Calculated properties

According to CCSD(T)//ωB97X-D3(BJ), the gas-phase electron-impact dissociative ionization e + NbOCl$_{3}$ → NbOCl$_{2}$⁺ + Cl + 2e (remark: not checked against measurements; some of this molecule's thresholds have a large triples correction) has a thermodynamic energy threshold E$_{thr}$ at 0 K of 13.12 eV.
At the LDA on r2SCAN+rVV10 geometries level, O in place of N at the 180° domain wall on (10-10) in wurtzite AlN (the zigzag inversion boundary IDB*, at +2% biaxial strain across the polar axis, charge +1, one defect per 93 Å² of wall, wall moving held flat) (remark: not checked against measurements; uncorrected for its images' field, which can attract the wall) shows an E$_{a}$ for the wall step through the defect, easier direction of 2.201 eV, a migration barrier for the domain-wall step through the defect, harder direction of 2.370 eV, an overall migration barrier of the domain wall past the defect in the easier direction of 2.484 eV and an overall barrier to wall passage through the defect, higher-barrier direction of 2.490 eV.
At the ωB97M-V/SMD//B3LYP-D4 with 12 explicit outer waters level, [HfCl(OH)$_{3}$(H$_{2}$O)$_{2}$](aq) + H⁺(aq) + Cl⁻(aq) = [HfCl$_{2}$(OH)$_{2}$(H$_{2}$O)$_{2}$](aq) + H$_{2}$O (remark: not checked against measurements, and ωB97M-V/SMD's mean absolute error on binding constants is 1.8 log units) shows a log_10 K (25 °C) of -0.4 and a standard Gibbs free energy of reaction at 25 °C of 2.4 kJ/mol.
According to PBEsol, La-doped antipolar o-ZrO$_{2}$ (Pbca), La on 6.25% of cation sites, 1.56% compensating and 1.56% uncompensated V_O as fractions of O sites (0 GPa, Zr$_{30}$La$_{2}$O$_{62}$ quasirandom supercell, single configuration) (remark: not checked against measurements) has a shortest pseudocubic lattice parameter of 5.042 angstrom, an intermediate pseudocubic lattice constant of 5.110 angstrom and a longest pseudocubic lattice constant of 5.271 angstrom.
According to harmonic transition-state theory on r2SCAN+rVV10//rev-vdW-DF2, the elementary step SiI$_{2}$OH* + * → SiI$_{2}$* + OH* on tetragonal WSi$_{2}$(112) with Si termination (remark: the same calculation in rev-vdW-DF2 missed its lab check on barriers; no saddle, as the path falls straight to the products) has a log10 of the rate constant of the forward reaction in s⁻¹ at 200 °C of 11.5, a log10 of the rate constant of the forward reaction in s⁻¹ at 300 °C of 11.7 and a log10 of the rate constant of the forward reaction in s⁻¹ at 400 °C of 11.8.
According to PBEsol on rescaled r2SCAN geometries (VASP), Si on Sc's site at the antiphase boundary on (111) in Al3Sc (space group Pm-3m) (with a shift of 1/2[1-10]) (remark: not checked against measurements; the reference site may not be converged) has a ΔE$_{seg}$ (site adjacent to the fault plane, nearest position, negative = segregation favored) of -0.936 eV.
According to scalar-relativistic PBE0, a neutral Cu atom interacting with a neutral Rb atom in vacuum (pair energy minus the sum of the isolated-atom energies, lowest state found) (remark: not checked against measurements) has a two-body interaction energy at 2 Å separation of 0.804 eV, a two-body interaction energy at 2.2 Å separation of -0.294 eV and a two-body interaction energy at 2.4 Å separation of -0.907 eV.
At the RPBE//rev-vdW-DF2 level, atomic H on acac-precovered Rh(111) (2.5 acac/nm²) (1.57 nm² cell, acac: acetylacetonate) (remark: the same calculation in rev-vdW-DF2 missed its lab check on clean surfaces; the clean surface's cell may differ in width) shows a change in adsorbate binding energy from the clean surface (positive = weakened, negative = strengthened) of 0.05 eV.
At the r2SCAN level, the (111)-plane intrinsic stacking fault in a random GaAs$_{0.5}$P$_{0.5}$ solid solution with the zinc blende structure (segregation not included) (remark: this method missed its lab check) shows a fault energy per unit area of 47.5 mJ/m².
At the LDA on r2SCAN+rVV10 geometries level, a shorted capacitor of polar (Pca21) Hf0.5Zr0.5O2 (111) between Ru(0001) electrodes (6 cation planes thick, ordered alloy, hcp Ru strained to fit the film, abrupt single-domain model, polarization counted from cubic fluorite, with 1/4 O added for each outermost cation at its top interface, polarized toward the top interface) (remark: not checked against measurements) shows a change in conduction band offset at the top electrode relative to the stoichiometric interface of -0.05 eV.
At the HSE06 level, a Zr interstitial defect (Zr$_{\mathrm{i}}$) in Si (silicon) (charge 0, spin 1, about C3v symmetry, nucleus: Zr with 10 Si at 2.48 to 2.83 Å, part of the defect and with the most spin) (remark: the ground state is unsure; not fully relaxed) shows a net unpaired spin inside the atomic Voronoi polyhedron of 0.583 electrons, a PAW-sphere s spin population of the atom of 0.030 electrons, a p-orbital spin population in the atom's PAW sphere of -0.001 electrons and a d-orbital spin population in the atom's PAW sphere of 0.347 electrons.
At the r2SCAN+rVV10//rev-vdW-DF2 level, *CH$_{3}$CHO + *O → *CH$_{2}$CHO + *OH on Mo(110) (remark: the same calculation in rev-vdW-DF2 missed its lab check) shows an activation barrier with respect to the separately adsorbed reactants of 1.44 eV.
At the r2SCAN ΔSCF level, an O atom (neighbours Zn at 1.98 Å (which has 4 O), In at 2.14 Å (6 O), In at 2.23 Å (6 O), In at 2.24 Å (6 O)) in amorphous In-Ga-Zn oxide (In:Ga:Zn = 3:1:2) (defect-free, quenched sample 2) (remark: not checked against measurements; a learned potential made the glass) shows an E$_{B}$(O 1s) − ⟨E$_{B}$(O 1s, defect-free film)⟩ of -0.07 eV.
According to r2SCAN+rVV10, the etch step HF(g) → F (on 3 Ru) + H (on 3 Ru) (HF breaking its H-F bond) on uncovered Ru(0001) surface (1.01 nm² slab cell) (remark: not checked against measurements) has an E$_{a}$ from the adsorbed state of 0.38 eV, a transition state energy with respect to the separated reactants of 0.05 eV, a reverse barrier of 1.22 eV and an overall energy barrier (largest energy rise from any state to any later state) of 0.38 eV.
According to PBEsol on HSE06 geometries, O-site C (CO) in ferroelectric orthorhombic hafnium dioxide (charge +1, spin 1/2, on the O site with 4 Hf at a mean 2.18 Å, about C1 symmetry, nucleus: Hf with 6 O at 2.05 to 2.25 Å and 1 C at 2.36 Å, 2.36 Å from the atom with the most spin) (remark: the electron may be partly the host's own; the isotropic part lacks core polarization) has a Hf-177 isotropic HFCC of 72.2 MHz and a ¹⁷⁷Hf anisotropic hyperfine parameter b (A∥ = a + 2b) of 7.81 MHz.
At the r2SCAN molecular dynamics level, one impact of a neutral 15 eV He atom on clean (100)-oriented tungsten surface (normally incident, aimed 1.18 Å from a top-layer W atom and 1.37 Å from one 1.5 Å deep, substrate temperature 0 K, depths relative to the highest substrate atom, negative above it) (remark: one trajectory, not a mean) shows an instantaneous penetration depth of the projectile at 264.1 fs of 2.33 angstrom.